{"formula": "thermal ALD of W on W(110) from WOF4, then B2H6", "case": "doses: 10 Pa for 2 s then 100 Pa for 10 s, with 5 s purges", "xc": "a mean-field microkinetic model on r2SCAN+rVV10//rev-vdW-DF2 (worse than guessing on published processes)", "remark": "this model missed its lab check; saturation is unsure, as dense layers rebuild the surface; no growth of W, with solid B6O favoured; that may be false, as this functional puts deposition too far uphill; the outcome rests on a by-product's vapour pressure, which is very unsure", "net W growth per cycle (200 °C) [atoms/nm²]": 0.022}